DFT results

When NbAlBaO5 in C2/c, #15 is calculated with r2SCAN, the nearest neighbours (Al–O) is 1.78 Å, the nearest neighbours (Nb–O) is 1.95 Å and the nearest neighbours (Ba–O) is 2.59 Å.
When Sr2Pt3GaSn4 in P-4m2 is calculated with r2SCAN, the nearest neighbours (Pt–Sn) is 2.64 Å, the nearest neighbours (Ga–Sn) is 2.74 Å and the nearest neighbours (Sr–Sn) is 3.50 Å.
When MnCr2C2 in Cmcm, #63 is calculated with r2SCAN, the nearest neighbours (Mn–C) is 1.93 Å and the nearest neighbours (Cr–C) is 1.97 Å.
When Pr5GeSi2 in I4/mcm, #140 is calculated with r2SCAN, the nearest neighbours (Si–Si) is 2.54 Å, the nearest neighbours (Pr–Si) is 3.11 Å and the nearest neighbours (Pr–Ge) is 3.27 Å.
We ran r2SCAN+rVV10 on PbRbAs in P3m1, #156 and found that its nearest neighbours (Pb–As) is 2.82 Å and its nearest neighbours (Rb–As) is 3.35 Å.
When CuSrSbS3 in P2_1/m, #11 is calculated with r2SCAN, the nearest neighbours (Cu–S) is 2.38 Å, the nearest neighbours (Sb–S) is 2.74 Å and the nearest neighbours (Sr–S) is 3.03 Å.
We ran r2SCAN on RbC4N5 in P2_1/c, #14 and found that its nearest neighbours (C–N) is 1.16 Å, its nearest neighbours (N–N) is 1.32 Å and its nearest neighbours (Rb–N) is 2.99 Å.
When Mn2MgSr3O7 in Pmm2, #25 is calculated with r2SCAN+U, the nearest neighbours (Mn–O) is 1.85 Å, the nearest neighbours (Mg–O) is 1.94 Å and the nearest neighbours (Sr–O) is 2.36 Å.
When LaPdPb in P-62m is calculated with r2SCAN, the nearest neighbours (Pd–Pb) is 2.90 Å and the nearest neighbours (La–Pd) is 3.17 Å.
When NaSc3H14P8O24 in P-1, #2 is calculated with r2SCAN, the nearest neighbours (H–O) is 0.98 Å, the nearest neighbours (H–P) is 1.40 Å, the nearest neighbours (P–O) is 1.50 Å, the nearest neighbours (Sc–O) is 2.06 Å and the nearest neighbours (Na–O) is 2.33 Å.
We ran r2SCAN on GaNiV in P6_3/mmc, #194 and found that its nearest neighbours (Ni–Ga) is 2.39 Å and its nearest neighbours (V–V) is 2.58 Å.
When Bi3SnPt in C2/m, #12 is calculated with r2SCAN+rVV10, the nearest neighbours (Pt–Sn) is 2.67 Å and the nearest neighbours (Pt–Bi) is 2.81 Å.
We ran r2SCAN+U on CuCrIrO6 in Cc and found that its nearest neighbours (Cr–O) is 1.82 Å, its nearest neighbours (Ir–O) is 1.89 Å and its nearest neighbours (Cu–O) is 1.96 Å.
We ran r2SCAN+rVV10 on BiAgO2 in P2_1/m, #11 and found that its nearest neighbours (Ag–O) is 2.07 Å and its nearest neighbours (Bi–O) is 2.11 Å.
We ran r2SCAN+rVV10 on C14H14B2N2O12Pt in P-1, #2 and found that its nearest neighbours (H–O) is 0.97 Å, its nearest neighbours (N–H) is 1.05 Å, its nearest neighbours (H–C) is 1.08 Å, its nearest neighbours (C–O) is 1.22 Å, its nearest neighbours (B–O) is 1.35 Å and its nearest neighbours (C–C) is 1.38 Å.
We ran r2SCAN on Ce2Ni3Os in R-3m and found that its nearest neighbours (Ni–Ni) is 2.51 Å, its nearest neighbours (Ni–Os) is 2.61 Å and its nearest neighbours (Ce–Os) is 2.94 Å.
We ran r2SCAN on CaSrGe2 in Pmc2_1, #26 and found that its nearest neighbours (Ge–Ge) is 2.59 Å, its nearest neighbours (Ca–Ge) is 3.17 Å and its nearest neighbours (Sr–Ge) is 3.18 Å.
We ran r2SCAN+rVV10 on Al2MnTe4 in P-42m, #111 and found that its nearest neighbours (Al–Te) is 2.64 Å and its nearest neighbours (Mn–Te) is 2.72 Å.
When TaCoIrPt in Pmmm is calculated with r2SCAN, the nearest neighbours (Co–Pt) is 2.70 Å and the nearest neighbours (Ta–Ir) is 2.70 Å.
We ran r2SCAN on Ni4MgCa5 in C2/m, #12 and found that its nearest neighbours (Ni–Ni) is 2.30 Å, its nearest neighbours (Mg–Ni) is 2.52 Å and its nearest neighbours (Ca–Ni) is 2.80 Å.
We ran r2SCAN on SnZn5Mg6 in Immm, #71 and found that its nearest neighbours (Mg–Zn) is 2.81 Å and its nearest neighbours (Zn–Sn) is 3.03 Å.
We ran r2SCAN on Ga3Zn8Sr3 in C2/m, #12 and found that its nearest neighbours (Zn–Zn) is 2.57 Å, its nearest neighbours (Zn–Ga) is 2.60 Å and its nearest neighbours (Sr–Zn) is 3.15 Å.
We ran r2SCAN on Li9Ge4 in Cmcm, #63 and found that its nearest neighbours (Ge–Ge) is 2.37 Å, its nearest neighbours (Li–Ge) is 2.50 Å and its nearest neighbours (Li–Li) is 2.60 Å.
When UBaCs2Se4 in P2/m, #10 is calculated with r2SCAN+rVV10, the nearest neighbours (U–Se) is 2.80 Å, the nearest neighbours (Ba–Se) is 3.21 Å and the nearest neighbours (Cs–Se) is 3.52 Å.